First-principles data

IrLaSr₂O₆ in P2₁/c by r²SCAN => n(La 5d) per atom summed over filled states 1.3, EF-referenced center of mass of the occupied La 5d partial DOS -3.86 eV, n(La 4f) per atom summed over filled states 0.3, EF-referenced center of mass of the occupied La 4f partial DOS -2.86 eV, n(Ir 5d) per atom summed over filled states 6.3, EF-referenced center of mass of the occupied Ir 5d partial DOS -4.58 eV
RuMnTaTi in F-43m by r²SCAN => n(Ru 4d) per atom summed over filled states 7.3, EF-referenced center of mass of the occupied Ru 4d partial DOS -3.46 eV
Zn₆Rh in Fm-3m by r²SCAN => n(Rh 4d) per atom summed over filled states 8.8, EF-referenced center of mass of the occupied Rh 4d partial DOS -3.15 eV, n(Zn 3d) per atom summed over filled states 10, EF-referenced center of mass of the occupied Zn 3d partial DOS -8.01 eV
herbertsmithite (Cu₃ZnO₆H₆Cl₂) by r2SCAN+U => n(Cu 3d) per atom summed over filled states 9.2, occupied Cu 3d band centre relative to the VBM -3.20 eV, n(Zn 3d) per atom summed over filled states 10, occupied Zn 3d band centre relative to the VBM -4.05 eV, n(O 2p) per atom summed over filled states 5.2, occupied O 2p band centre relative to the VBM -3.65 eV
HfTcPtAl in F-43m by r²SCAN => n(Hf 5d) per atom summed over filled states 3.0, occupied Hf 5d band centre relative to the VBM -3.43 eV, n(Tc 4d) per atom summed over filled states 6.5, occupied Tc 4d band centre relative to the VBM -2.01 eV, n(Pt 5d) per atom summed over filled states 8.8, occupied Pt 5d band centre relative to the VBM -4.79 eV
C₁₅H₁₇N₃O₄ in P-1 by r2SCAN+rVV10 => n(C 2p) per atom summed over filled states 2.7, occupied C 2p band centre relative to the VBM -5.26 eV, n(H 1s) per atom summed over filled states 0.6, occupied H 1s band centre relative to the VBM -6.03 eV, n(O 2p) per atom summed over filled states 4.4, occupied O 2p band centre relative to the VBM -4.38 eV
CaSr₃Cl₄F₄ in P4mm by r²SCAN => n(Cl 3p) per atom summed over filled states 5.8, occupied Cl 3p band centre relative to the VBM -0.94 eV, n(F 2p) per atom summed over filled states 5.8, occupied F 2p band centre relative to the VBM -2.69 eV
NbCs₂IBr₅ in I4mm by r2SCAN+rVV10 => n(Cs 5p) per atom summed over filled states 6.0, occupied Cs 5p band centre relative to the VBM -8.37 eV, n(Nb 4d) per atom summed over filled states 3.7, n(I 5p) per atom summed over filled states 5.4, occupied I 5p band centre relative to the VBM -2.44 eV, n(Br 4p) per atom summed over filled states 5.4
Cu₃TlS₃ in Pm-3n by r²SCAN => n(Tl 6s) per atom summed over filled states 2.0, EF-referenced center of mass of the occupied Tl 6s partial DOS -4.98 eV, n(Tl 6p) per atom summed over filled states 0.9, n(Cu 3d) per atom summed over filled states 9.6, EF-referenced center of mass of the occupied Cu 3d partial DOS -2.51 eV, n(S 3p) per atom summed over filled states 4.8
CaMgAg2Al2 in P-3m1 by r²SCAN => n(Ag 4d) per atom summed over filled states 9.8, EF-referenced center of mass of the occupied Ag 4d partial DOS -5.67 eV, n(Al 3p) per atom summed over filled states 3.0, EF-referenced center of mass of the occupied Al 3p partial DOS -2.46 eV
CuNi(CN)₄ (copper tetracyanonickelate) in Cmcm by r2SCAN+rVV10 => n(N 2p) per atom summed over filled states 3.7, occupied N 2p band centre relative to the VBM -4.23 eV
W₃Ba₂O₁₀ in C2/m by r2SCAN+U => n(Ba 5p) per atom summed over filled states 5.9, occupied Ba 5p band centre relative to the VBM -12.35 eV, n(W 5d) per atom summed over filled states 3.2, occupied W 5d band centre relative to the VBM -5.51 eV, n(O 2p) per atom summed over filled states 4.9, occupied O 2p band centre relative to the VBM -4.37 eV